Simulation summary

compound	space group	system	functional	remark	specific surface energy [J m⁻²]
matlockite-type BaFI	P4/nmm	(100) surface, 6.9 Å film	PBE+D3(BJ)	doubtful: it includes the strain energy of another functional's geometry	0.5